Calculated properties

amorphous silicon nitride with excess silicon and 13 at.% incorporated H (SiN:H, simulated as Si52N56H16), one H2 molecule
functional: r2SCAN on r2SCAN+rVV10 geometries
remark: not checked against measurements; the glass is a bond-switching model
incorporation energy at the lowest-energy site (relative to the isolated gas species, negative if bound, median of 5 supercells): -0.01 eV

ordered ZnSe0.25S0.75 in P-43m, Co_{i}, ordered alloy
functional: r2SCAN meta-GGA
minimum Co–S interatomic distance in charge state +2: 2.31 Å
minimum Co–S interatomic distance in charge state 0: 2.21 Å

non-crystalline In–Ga–Zn oxide with [In]:[Ga]:[Zn] = 2:1:3, O atom (bonded to 3 In and 1 Zn; 2.96 Å from the defect) at an O vacancy (charge 0; the missing O was bonded to 1 Ga and 2 Zn; nearest metals Ga at 1.4 Å, Zn at 1.5 Å, Zn at 2.1 Å, Zn at 3.1 Å and In at 3.5 Å)
functional: r2SCAN meta-GGA
remark: not checked against measurements; a learned potential made the glass; with the core hole its sign may differ
initial-state O 1s core-level shift (CLS) from the mean O binding energy in the defect-free film: -0.16 eV
initial-state chemical shift of the O 1s XPS binding energy from the same atom's defect-free value: 0.05 eV

excess W atom dissolved in porous OSG (SiCOH) at two methyl groups per three Si, mean of per-cell minimum-energy sites
functional: DD-PBE0 on r2SCAN geometries
remark: not checked against measurements; the glass is a bond-switching model; this method may prefer other sites
charge-state transition level (2+/+) referenced to the VBM: 3.99 eV
charge-state transition level (+/0) referenced to the VBM: 5.71 eV

HCOOH* → HCOO* + H* on Ir(111) precovered with 1.9 hfac nm⁻², 1.61 nm² cell, hfac: hexafluoroacetylacetonate
functional: harmonic transition-state theory on rev-vdW-DF2
remark: this method missed its lab check on clean surfaces' barriers
log10 k_fwd (s⁻¹) at 200 °C: 9.1
log10 k_fwd (s⁻¹) at 300 °C: 9.8
log10 k_fwd (s⁻¹) at 400 °C: 10.2
log₁₀(k_−1/s⁻¹), reverse step, per site with θ = 1 for each reacting adsorbate, T = 300 °C: 4.9

CuAl2 in I4/mcm, randomly placed S atoms on Al sites, 2.9 per 100 lattice sites, or 4% of the Al sites, atoms at rest, averaged over directions
functional: PBEsol + Kubo-Greenwood
remark: many defects may have changed form on relaxing
residual resistivity ρ0: 23.9 μΩ-cm
ρ_res/c (c = defect concentration): 8.4 μΩ cm per % of sites

the aqueous cleavage of the Si-Ge bond of Si(GeH3)(OH)F-GeH3 (a cluster model of SiGe) by OH⁻, 3 further explicit waters, etchant at 1 mol/L, associative path
functional: ωB97M-V/C-PCM//B3LYP-D4
remark: this method missed its lab check; the change with temperature is unreliable; ωB97M-V's barriers for Ge and SiGe are far above those from measured etch rates
base-10 logarithm of the per-bond Eyring rate in s⁻¹ at 80 °C and an etchant concentration of 1 mol L⁻¹: 6.6

clean InN(10-10), reaction N2H4(g) → N2H3* + H* (dissociative adsorption; N2H3 goes to the In atom and H to the N atom) at two bonded surface atoms (bare In and bare N), 1.61 nm² cell
functional: r2SCAN+rVV10
TS distance between the N and In atoms that become bonded: 2.28 Å
TS distance between the H and N atoms that become bonded: 1.43 Å
d(N–H) at the TS (bond cleaved): 1.25 Å
lower bound on the TS imaginary frequency: 1277 cm⁻¹

reaction Sc(MeCp)3* → Sc(MeCp)2* + (MeCp)* on Al/Sc-terminated Al3Sc(111) precovered with 3.4 C2H5 per nm², slab cell with a surface area of 2.03 nm²
functional: rev-vdW-DF2
remark: this method missed its lab check on clean surfaces' barriers; the barrier may be too high, as the path starts above the reactants' lowest state; only an estimate, as no saddle converged
saddle-point energy with respect to the gaseous reactant: 0.59 eV

non-crystalline In–Ga–Zn oxide with [In]:[Ga]:[Zn] = 1:2:1, O atom (bonded to 1 In, 1 Ga and 1 Zn; 3.43 Å from the defect) at an O vacancy holding one H (charge -1; as H on metal; the missing O was bonded to 2 In and 1 Ga; nearest metals Zn at 1.6 Å, Ga at 1.7 Å, In at 2.3 Å, In at 2.5 Å and In at 3.7 Å)
functional: HSE06 on r2SCAN geometries
remark: such values missed their lab check; a learned potential made the glass; metals trap two of the electrons, and in HSE06 such forms are almost never as stable as charge +1
NQCC C_Q for ¹⁷O: 5.02 MHz

shorted Mo(110)/w-Al0.67Sc0.33N(0001)/Al(111) stack, listed bottom/film/top, 8 cation planes thick, ordered alloy with zigzag chains of the rarer cation, bcc Mo and fcc Al strained to fit the film, abrupt single-domain model, polarized toward the top interface
functional: r2SCAN+rVV10
remark: not checked against measurements
normalized out-of-plane polarization P/P_bulk in the middle of the film: 101 %

gallium zinc oxide (amorphous, 5 Ga per 1 Zn), O atom (bonded to 2 Ga and 1 Zn; 2.42 Å from the defect) at interstitial H (charge +1; as a hydroxyl; nearest metals Ga at 2.5 Å, Ga at 2.5 Å, Ga at 2.8 Å, Zn at 3.1 Å and Zn at 3.3 Å)
functional: r2SCAN meta-GGA
remark: not checked against measurements; a learned potential made the glass; without the cell's charged background, about 0.2 eV higher per unit of positive charge; with the core hole its sign may differ
initial-state O 1s core-level shift (CLS) from the mean O binding energy in the defect-free film: -0.23 eV
initial-state chemical shift of the O 1s XPS binding energy from the same atom's defect-free value: 0.17 eV

CH3CHCH2 adsorbed on Si-terminated IrSi(011) (axes b < a < c) precovered with 15.3 Si per nm², 1.57 nm² cell
functional: optB88-vdW//rev-vdW-DF2
remark: the same calculation in rev-vdW-DF2 missed its lab check on clean surfaces; the surface itself rearranges; the layer is metastable
adsorption energy E_ads (negative = bound): -1.85 eV
adsorption energy difference from the bare surface (positive if weaker): -0.75 eV

Si0.5Ge0.5(001) channel strained to Si with HfO2/SiO2 as gate dielectric, added F atom (bonded to 1 Si at 1.60 Å; 0.4 Å into the amorphous SiO2 from the Si0.5Ge0.5/SiO2 interface at the channel's upper face) at a Si dangling bond (backed by one Ge, one O and one Si) with added F (charge 0; 0.2 Å into the Si0.5Ge0.5 from the Si0.5Ge0.5/SiO2 interface at the channel's upper face) in a stack
functional: HSE06 hybrid DFT
remark: one small model of the interface; the alloy is an ordered stand-in
ground-state intrinsic atomic orbital charge q_IAO of F: -0.54 e

clean wurtzite ZnO(10-10), ordered monolayer of the phosphonic acid C6H6F9O3P (R-PO(OH)2 → RPO3H* + H*, R = 1H,1H,2H,2H-perfluorohexyl, H* on a surface anion), 2.39 × 10¹⁴ molecules/cm², 2 per cell
functional: rev-vdW-DF2
remark: this kind of calculation missed its lab check; such changes were mostly too negative
WF shift vs. uncoated substrate (flat-band vacuum-level step): 0.89 eV

gas-phase dissociative ionization e⁻ + WO2(NMe2) → WO2 + NMe2⁺ (rearranged) + 2 e⁻
functional: CCSD(T)//ωB97X-D3(BJ)
remark: not checked against measurements
thermochemical reaction threshold ΔE(0 K): 10.03 eV